First-principles data

Crystal, Case, Theory, Remark, Band center of the majority-spin Mo d impurity band in the conduction band relative to E_VBM [eV], "low-energy edge of the majority-spin molybdenum d level in the conduction band, referenced to the valence band top [eV]", "Upper edge of the majority-spin Mo d band in the conduction band, above the VBM [eV]", Filling fraction of the majority-spin Mo d state in the conduction band [%], Mo character of the majority spin Mo d-derived conduction-band level [%]
Mo-doped rutile GeO2 (P42/mnm) with 6.25% of the Ge sites substituted (2.2×10²¹ cm⁻³), "periodic charge-neutral doping, pristine r2SCAN lattice constants, SOC not included", r²SCAN, not checked against measurements, 2.82, 2.77, 2.85, 0.0, 76